(0001) surface of β-Si3N4 terminated by OH (6.0 nm⁻²) and NH (6.0 nm⁻²), etch step (*N)2Si(OH)2 + H2O(g) + H2O(g) → (*N)Si(OH)3 + *NH + H2O(g) (H2O breaking the Si-N back bond, with a second H2O as the proton's relay; once the site has reacted with 1 H2O; the site also has a dative bond to *NH2), 1.50 nm² slab model / rev-vdW-DF2//r2SCAN+rVV10 (remark: not checked against measurements; other bonds change too; the surface is metastable, as it has a lower form) / reaction energy E_rxn (separated reactants to separated products, best of the sites sampled): -1.73 eV
CH3OH(ads) → CH2OH(ads) + H(ads) on acetylacetonate-covered Rh(111) (1.9 ligands/nm²), 1.57 nm² cell, acac: acetylacetonate / RPBE//rev-vdW-DF2 (remark: not checked against measurements) / surface reaction energy ΔE, each adsorbate in its own cell: 0.38 eV